1. gaseous As2H4⁺, doublet, cation of: diarsane: ωB97X-D3(BJ) As–H bond length 1.505 Å, internuclear separation R(As–As) 2.354 Å